DFT results

Ti6CoGa2 [P-62m], Mn on the Ti site (14-fold site), 16.7% Mn
functional: PBEsol+DMFT
largest paramagnetic-state d-shell local moment at long times: 0.818 μ_B
largest instantaneous d-shell magnetic moment: 2.219 μ_B

TaVSi [P-62m], neutral V-on-Si antisite (9-fold site), 27-atom cell
functional: PBEsol+DMFT
largest paramagnetic-state d-shell local moment at long times: 0.406 μ_B
largest instantaneous d-shell magnetic moment: 1.895 μ_B

SrCaLaFe3O9 [P3m1]
functional: PBEsol+DMFT
largest paramagnetic-state d-shell local moment at long times: 3.966 μ_B
largest instantaneous d-shell magnetic moment: 4.095 μ_B

SrAgCrSe3 [P21/m], neutral Cr vacancy, 24-atom cell
functional: PBEsol+DMFT
largest paramagnetic-state d-shell local moment at long times: 3.237 μ_B
largest instantaneous d-shell magnetic moment: 3.455 μ_B

ScMnGe [I4/mmm]
functional: PBEsol+DMFT
largest paramagnetic-state d-shell local moment at long times: 2.014 μ_B
largest instantaneous d-shell magnetic moment: 2.692 μ_B

Na3SbCo2O6 [C2/m]
functional: PBEsol+DMFT
largest paramagnetic-state d-shell local moment at long times: 2.878 μ_B
largest instantaneous d-shell magnetic moment: 2.900 μ_B

Mo3Se3I [R-3]
functional: PBEsol+DMFT
largest paramagnetic-state d-shell local moment at long times: 0.156 μ_B
largest instantaneous d-shell magnetic moment: 1.724 μ_B

FePtPdCu [I-4m2], Pb on the Pd site, 1 in 8
functional: PBEsol+DMFT
largest paramagnetic-state d-shell local moment at long times: 2.870 μ_B
largest instantaneous d-shell magnetic moment: 2.998 μ_B

SmCoSb2(101) surface [P4/nmm], 7.8 Å film
functional: PBEsol+DMFT
largest paramagnetic-state d-shell local moment at long times: 0.417 μ_B
largest instantaneous d-shell magnetic moment: 1.453 μ_B
effective mass enhancement: 1.447

α′-Ag3In, vanadium on the Ag site, 1 in 24
functional: PBEsol+DMFT
largest paramagnetic-state d-shell local moment at long times: 3.264 μ_B
largest instantaneous d-shell magnetic moment: 3.481 μ_B

B1 MgO, Nb on the Mg site, 12.5% Nb
functional: PBEsol+DMFT
largest paramagnetic-state d-shell local moment at long times: 2.773 μ_B
largest instantaneous d-shell magnetic moment: 2.898 μ_B

Hf4Ti3N7 [R3m]
functional: PBEsol+DMFT
largest paramagnetic-state d-shell local moment at long times: 0.126 μ_B
largest instantaneous d-shell magnetic moment: 1.456 μ_B

Ti4Cu2O [Fd-3m], Ta on the Cu site, 1 in 8
functional: PBEsol+DMFT
largest paramagnetic-state d-shell local moment at long times: 0.488 μ_B
largest instantaneous d-shell magnetic moment: 1.689 μ_B

lacunar spinel Ti4GaS8, Br on the S site (3-fold site), 3.12% Br
functional: PBEsol+DMFT
largest paramagnetic-state d-shell local moment at long times: 0.378 μ_B
largest instantaneous d-shell magnetic moment: 1.546 μ_B

ScFeGa3 [Pm-3m], Zn on the Ga site (10-fold site), 1 in 18
functional: PBEsol+DMFT
largest paramagnetic-state d-shell local moment at long times: 0.659 μ_B
largest instantaneous d-shell magnetic moment: 1.882 μ_B

VNbO4 [Pmma], neutral O interstitial, 24-atom cell
functional: PBEsol+DMFT
largest paramagnetic-state d-shell local moment at long times: 1.719 μ_B
largest instantaneous d-shell magnetic moment: 2.094 μ_B

Mo2Ga2C [P63/mmc]
functional: PBEsol+DMFT
largest paramagnetic-state d-shell local moment at long times: 0.095 μ_B
largest instantaneous d-shell magnetic moment: 1.744 μ_B

TiCo2Ni [P4/mmm]
functional: PBEsol+DMFT
largest paramagnetic-state d-shell local moment at long times: 0.439 μ_B
largest instantaneous d-shell magnetic moment: 1.615 μ_B

Mn2Cr3AlSe8 [R-3m]
functional: PBEsol+DMFT
largest paramagnetic-state d-shell local moment at long times: 4.771 μ_B
largest instantaneous d-shell magnetic moment: 4.797 μ_B

Fe4PtPd [F-43m]
functional: PBEsol+DMFT
largest paramagnetic-state d-shell local moment at long times: 1.998 μ_B
largest instantaneous d-shell magnetic moment: 2.456 μ_B

FeNiCu2 [P4mm]
functional: PBEsol+DMFT
largest paramagnetic-state d-shell local moment at long times: 2.220 μ_B
largest instantaneous d-shell magnetic moment: 2.565 μ_B

VTlF2 [R-3m], (11-20) surface, 4.9 Å film
functional: PBEsol+DMFT
largest paramagnetic-state d-shell local moment at long times: 2.964 μ_B
largest instantaneous d-shell magnetic moment: 3.000 μ_B

Ti2NbCN2(001) surface [I4/mmm], 12.8 Å film
functional: PBEsol+DMFT
largest paramagnetic-state d-shell local moment at long times: 0.069 μ_B
largest instantaneous d-shell magnetic moment: 1.638 μ_B
effective mass enhancement: 1.131

RuPdPtO6 [P312]
functional: PBEsol+DMFT
largest paramagnetic-state d-shell local moment at long times: 1.696 μ_B
largest instantaneous d-shell magnetic moment: 2.074 μ_B

TiTa2AlC2 [P63/mmc]
functional: PBEsol+DMFT
largest paramagnetic-state d-shell local moment at long times: 0.072 μ_B
largest instantaneous d-shell magnetic moment: 1.521 μ_B

L21 MgNi2Sb
functional: PBEsol+DMFT
largest paramagnetic-state d-shell local moment at long times: 0.040 μ_B
largest instantaneous d-shell magnetic moment: 0.864 μ_B

LaRhGe [C2/m]
functional: PBEsol+DMFT
largest paramagnetic-state d-shell local moment at long times: 0.000 μ_B
largest instantaneous d-shell magnetic moment: 1.188 μ_B
effective mass enhancement: 1.031

SrPdSe2 [Cmcm]
functional: PBEsol+DMFT
largest paramagnetic-state d-shell local moment at long times: 0.015 μ_B
largest instantaneous d-shell magnetic moment: 0.771 μ_B

CoNiCu3 [Cm]
functional: PBEsol+DMFT
largest paramagnetic-state d-shell local moment at long times: 0.996 μ_B
largest instantaneous d-shell magnetic moment: 1.645 μ_B
effective mass enhancement: 2.590

Co2Pd3Ni4(001) surface [C2/m], 11.0 Å film
functional: PBEsol+DMFT
largest paramagnetic-state d-shell local moment at long times: 1.808 μ_B
largest instantaneous d-shell magnetic moment: 1.952 μ_B

MgNi5Te6 [P-31m]
functional: PBEsol+DMFT
largest paramagnetic-state d-shell local moment at long times: 0.173 μ_B
largest instantaneous d-shell magnetic moment: 0.991 μ_B
effective mass enhancement: 1.402

Ni3AgAl4(11-20) surface [R3m], 4.1 Å film
functional: PBEsol+DMFT
remark: doubtful: the cells may differ in a second way, such as a distortion that only some of them made, so their differences needn't come from the stated change
largest paramagnetic-state d-shell local moment at long times: 0.680 μ_B
effective mass enhancement: 2.852